First-principles data

r2SCAN+rVV10 run on BaCuSn2 (Cmcm), (100) surface finished: work function φ = 3.33 eV